First-principles data

ruthenium monosulfide (RuS) (P4/nmm, #129) by vdW-DF2 -> density of states within about 0.2 eV of the Fermi level 0.337 states/eV per atom, mean Fermi velocity 4.629 10⁵ m/s
(100) Fe10Si surface (C2/m, #12), 5.0-Å-thick slab by r²SCAN -> density of states within about 0.2 eV of the Fermi level 0.797 states/eV per atom, spin polarisation near the Fermi level -54.31 %, largest spin moment on one atom 3.148 μB
Zr2NbIn, (110)-cut slab, ~12 Å thick by HSE -> density of states within about 0.2 eV of the Fermi level 0.842 states/eV per atom
ordered Sn0.25Ge0.75 (Pmm2, #25) by r2SCAN+D3(BJ)-ATM -> density of states within about 0.2 eV of the Fermi level 0.032 states/eV per atom
Ti4NbGa3 (I4/mmm, #139) by HSE -> density of states within about 0.2 eV of the Fermi level 0.314 states/eV per atom
Mg2Y3Ag (P4/mmm, #123) by r²SCAN -> density of states within about 0.2 eV of the Fermi level 0.894 states/eV per atom
HfNiGa (P-62m, #189) by SG4 -> density of states within about 0.2 eV of the Fermi level 0.325 states/eV per atom
(100) Zr4TiIn3 surface (I4/mmm, #139), 10.8-Å-thick slab by vdW-DF3-opt2 -> density of states within about 0.2 eV of the Fermi level 1.074 states/eV per atom
ScRhAs (P-62m), (10-10) surface, 17.0 Å film by r²SCAN -> density of states within about 0.2 eV of the Fermi level 0.649 states/eV per atom
(11-20) ScAgGe surface (P-6m2, #187), 6.5-Å-thick slab by GGA-PBEsol -> density of states within about 0.2 eV of the Fermi level 0.645 states/eV per atom
(001) Ti4MoN4 surface (I4/m, #87), 8.4-Å-thick slab by GGA-PBEsol -> density of states within about 0.2 eV of the Fermi level 0.469 states/eV per atom
(110) Ti2FePt surface (P4/mmm, #123), 4.0-Å-thick slab by r²SCAN -> density of states within about 0.2 eV of the Fermi level 0.780 states/eV per atom